First-principles data

Calculations on Al4Pt3Ca2Ge (space group P-4m2, no. 115) with r²SCAN yield an orbital-resolved DOS at EF for Ca 3d (eV⁻¹ per Ca atom) of 0.40, an orbital-resolved DOS at EF for Pt 5d (eV⁻¹ per Pt atom) of 0.22, an orbital-resolved DOS at EF for Al 3p (eV⁻¹ per Al atom) of 0.43, an orbital-resolved DOS at EF for Ge 4s (eV⁻¹ per Ge atom) of 0.079 and an orbital-resolved DOS at EF for Ge 4p (eV⁻¹ per Ge atom) of 0.25.
Calculations on Pd2DySi2 (space group I4/mmm, no. 139) with r²SCAN yield an orbital-resolved DOS at EF for Dy 5d (eV⁻¹ per Dy atom) of 0.57, an orbital-resolved DOS at EF for Pd 4d (eV⁻¹ per Pd atom) of 0.31 and an orbital-resolved DOS at EF for Si 3p (eV⁻¹ per Si atom) of 0.31.
With r²SCAN, we obtain for Pt7Pd4Sb (space group C2/m, no. 12) an orbital-resolved DOS at EF for Pd 4d (eV⁻¹ per Pd atom) of 1.01, an orbital-resolved DOS at EF for Pt 5d (eV⁻¹ per Pt atom) of 1.27, an orbital-resolved DOS at EF for Sb 5s (eV⁻¹ per Sb atom) of 0.15 and an orbital-resolved DOS at EF for Sb 5p (eV⁻¹ per Sb atom) of 0.19.
With r²SCAN, we obtain for Cu4Ti2Sc (space group I4/mmm, no. 139) an orbital-resolved DOS at EF for Sc 3d (eV⁻¹ per Sc atom) of 0.58, an orbital-resolved DOS at EF for Ti 3d (eV⁻¹ per Ti atom) of 0.81 and an orbital-resolved DOS at EF for Cu 3d (eV⁻¹ per Cu atom) of 0.059.
With r²SCAN, we obtain for Cu2LaGe2 (space group I4/mmm, no. 139) an orbital-resolved DOS at EF for La 5d (eV⁻¹ per La atom) of 0.40, an orbital-resolved DOS at EF for La 4f (eV⁻¹ per La atom) of 0.088, an orbital-resolved DOS at EF for Cu 3d (eV⁻¹ per Cu atom) of 0.10, an orbital-resolved DOS at EF for Ge 4s (eV⁻¹ per Ge atom) of 0.024 and an orbital-resolved DOS at EF for Ge 4p (eV⁻¹ per Ge atom) of 0.29.
With r²SCAN, we obtain for SnCuRhZr (space group F-43m, no. 216) an orbital-resolved DOS at EF for Zr 4d (eV⁻¹ per Zr atom) of 0.36, an orbital-resolved DOS at EF for Rh 4d (eV⁻¹ per Rh atom) of 0.21, an orbital-resolved DOS at EF for Cu 3d (eV⁻¹ per Cu atom) of 0.077, an orbital-resolved DOS at EF for Sn 5s (eV⁻¹ per Sn atom) of 0.004 and an orbital-resolved DOS at EF for Sn 5p (eV⁻¹ per Sn atom) of 0.092.
With r²SCAN, we obtain for GeTaS2 (space group P63/mmc, no. 194) an orbital-resolved DOS at EF for Ge 4s (eV⁻¹ per Ge atom) of 0.066, an orbital-resolved DOS at EF for Ge 4p (eV⁻¹ per Ge atom) of 0.28, an orbital-resolved DOS at EF for Ta 5d (eV⁻¹ per Ta atom) of 0.61 and an orbital-resolved DOS at EF for S 3p (eV⁻¹ per S atom) of 0.090.
Calculations on RhHfCa (space group P4/nmm, no. 129) with r²SCAN yield an orbital-resolved DOS at EF for Ca 3d (eV⁻¹ per Ca atom) of 0.52, an orbital-resolved DOS at EF for Hf 5d (eV⁻¹ per Hf atom) of 1.45 and an orbital-resolved DOS at EF for Rh 4d (eV⁻¹ per Rh atom) of 0.32.
With r²SCAN, we obtain for Al8LaSr3 (space group R3m, no. 160) an orbital-resolved DOS at EF for Sr 4d (eV⁻¹ per Sr atom) of 0.39, an orbital-resolved DOS at EF for La 5d (eV⁻¹ per La atom) of 0.61, an orbital-resolved DOS at EF for La 4f (eV⁻¹ per La atom) of 0.069 and an orbital-resolved DOS at EF for Al 3p (eV⁻¹ per Al atom) of 0.28.
With r²SCAN, we obtain for Y4Ta2Sn3C3 (space group C2/c) an orbital-resolved DOS at EF for Y 4d (eV⁻¹ per Y atom) of 0.44, an orbital-resolved DOS at EF for Ta 5d (eV⁻¹ per Ta atom) of 0.65, an orbital-resolved DOS at EF for Sn 5s (eV⁻¹ per Sn atom) of 0.016, an orbital-resolved DOS at EF for Sn 5p (eV⁻¹ per Sn atom) of 0.16 and an orbital-resolved DOS at EF for C 2p (eV⁻¹ per C atom) of 0.090.
With r²SCAN, we obtain for Mo5B2As (space group I4/mcm, no. 140) an orbital-resolved DOS at EF for Mo 4d (eV⁻¹ per Mo atom) of 0.92, an orbital-resolved DOS at EF for B 2p (eV⁻¹ per B atom) of 0.092, an orbital-resolved DOS at EF for As 4s (eV⁻¹ per As atom) of 0.027 and an orbital-resolved DOS at EF for As 4p (eV⁻¹ per As atom) of 0.086.
With r²SCAN, we obtain for Ti5P3O (space group P63/mcm, no. 193) an orbital-resolved DOS at EF for Ti 3d (eV⁻¹ per Ti atom) of 0.63, an orbital-resolved DOS at EF for P 3p (eV⁻¹ per P atom) of 0.067 and an orbital-resolved DOS at EF for O 2p (eV⁻¹ per O atom) of 0.050.
Calculations on V2CoIr5 (space group Pbam) with r²SCAN yield an orbital-resolved DOS at EF for V 3d (eV⁻¹ per V atom) of 0.44, an orbital-resolved DOS at EF for Co 3d (eV⁻¹ per Co atom) of 0.57 and an orbital-resolved DOS at EF for Ir 5d (eV⁻¹ per Ir atom) of 0.32.
With r²SCAN, we obtain for AlMgSrBa (space group F-43m, no. 216) an orbital-resolved DOS at EF for Ba 5d (eV⁻¹ per Ba atom) of 0.79, an orbital-resolved DOS at EF for Sr 4d (eV⁻¹ per Sr atom) of 0.67 and an orbital-resolved DOS at EF for Al 3p (eV⁻¹ per Al atom) of 1.76.
With r²SCAN, we obtain for Y2PtGe2 (space group P4/mbm) an orbital-resolved DOS at EF for Y 4d (eV⁻¹ per Y atom) of 0.61, an orbital-resolved DOS at EF for Pt 5d (eV⁻¹ per Pt atom) of 0.27, an orbital-resolved DOS at EF for Ge 4s (eV⁻¹ per Ge atom) of 0.037 and an orbital-resolved DOS at EF for Ge 4p (eV⁻¹ per Ge atom) of 0.13.
Calculations on Ru2Sc3Y2 (space group C2/m, no. 12) with r²SCAN yield an orbital-resolved DOS at EF for Y 4d (eV⁻¹ per Y atom) of 0.92, an orbital-resolved DOS at EF for Sc 3d (eV⁻¹ per Sc atom) of 0.99 and an orbital-resolved DOS at EF for Ru 4d (eV⁻¹ per Ru atom) of 0.32.
With r²SCAN, we obtain for Ag4Mg3La2 (space group Cmce, no. 64) an orbital-resolved DOS at EF for La 5d (eV⁻¹ per La atom) of 1.75, an orbital-resolved DOS at EF for La 4f (eV⁻¹ per La atom) of 0.14 and an orbital-resolved DOS at EF for Ag 4d (eV⁻¹ per Ag atom) of 0.050.
Calculations on Al3Au4MgSr2 (space group P-4m2, no. 115) with r²SCAN yield an orbital-resolved DOS at EF for Sr 4d (eV⁻¹ per Sr atom) of 0.71, an orbital-resolved DOS at EF for Au 5d (eV⁻¹ per Au atom) of 0.099 and an orbital-resolved DOS at EF for Al 3p (eV⁻¹ per Al atom) of 0.80.
With r²SCAN, we obtain for Y8Ge5Te (space group I-4) an orbital-resolved DOS at EF for Y 4d (eV⁻¹ per Y atom) of 0.84, an orbital-resolved DOS at EF for Ge 4s (eV⁻¹ per Ge atom) of 0.006, an orbital-resolved DOS at EF for Ge 4p (eV⁻¹ per Ge atom) of 0.086, an orbital-resolved DOS at EF for Te 5s (eV⁻¹ per Te atom) of 0.007 and an orbital-resolved DOS at EF for Te 5p (eV⁻¹ per Te atom) of 0.047.
Calculations on Rh5Zn4Ge (space group P4/mmm) with r²SCAN yield an orbital-resolved DOS at EF for Rh 4d (eV⁻¹ per Rh atom) of 0.47, an orbital-resolved DOS at EF for Zn 3d (eV⁻¹ per Zn atom) of 0.016, an orbital-resolved DOS at EF for Ge 4s (eV⁻¹ per Ge atom) of 0.12 and an orbital-resolved DOS at EF for Ge 4p (eV⁻¹ per Ge atom) of 0.11.
Calculations on Al3Ni2Y2 (space group C2/m, no. 12) with r²SCAN yield an orbital-resolved DOS at EF for Y 4d (eV⁻¹ per Y atom) of 0.93, an orbital-resolved DOS at EF for Ni 3d (eV⁻¹ per Ni atom) of 0.43 and an orbital-resolved DOS at EF for Al 3p (eV⁻¹ per Al atom) of 0.38.
Calculations on Sc4CoBi (space group C2/c) with r²SCAN yield an orbital-resolved DOS at EF for Sc 3d (eV⁻¹ per Sc atom) of 0.54, an orbital-resolved DOS at EF for Co 3d (eV⁻¹ per Co atom) of 0.15, an orbital-resolved DOS at EF for Bi 6s (eV⁻¹ per Bi atom) of 0.007 and an orbital-resolved DOS at EF for Bi 6p (eV⁻¹ per Bi atom) of 0.054.
With r²SCAN, we obtain for BiPd2BaAs (space group P21/m, no. 11) an orbital-resolved DOS at EF for Ba 5d (eV⁻¹ per Ba atom) of 0.42, an orbital-resolved DOS at EF for Pd 4d (eV⁻¹ per Pd atom) of 0.35, an orbital-resolved DOS at EF for Bi 6s (eV⁻¹ per Bi atom) of 0.020, an orbital-resolved DOS at EF for Bi 6p (eV⁻¹ per Bi atom) of 0.70, an orbital-resolved DOS at EF for As 4s (eV⁻¹ per As atom) of 0.060 and an orbital-resolved DOS at EF for As 4p (eV⁻¹ per As atom) of 0.46.
Calculations on Mn2TlCs3Br9 (space group P-3m1, no. 164) with r2SCAN+U+rVV10 yield an orbital-resolved DOS at EF for Tl 6s (eV⁻¹ per Tl atom) of 0.82, an orbital-resolved DOS at EF for Tl 6p (eV⁻¹ per Tl atom) of 0.003, an orbital-resolved DOS at EF for Mn 3d (eV⁻¹ per Mn atom) of 0.092 and an orbital-resolved DOS at EF for Br 4p (eV⁻¹ per Br atom) of 0.13.